Computed values

## α-cristobalite SiO2(101) with 4.9 single silanols per nm², O atom (in C4H12NO3Si; bonded to 2 O; accepting an H bond from O) of the adsorbed product of the step O-SiH2(NEt2)* + O3 → O-SiH2(NEtCHMe-OOOH)* (earlier: SiH2(NEt2)2 binds at O-H and loses NEt2 as HNEt2), coverage 0.61 per nm²
r2SCAN ΔSCF on r2SCAN+rVV10 geometries results
remark: its lab check passed, but had no case like this; the product may have lower forms
initial-state component of the O 1s binding energy shift with respect to the substrate line: 3.38 eV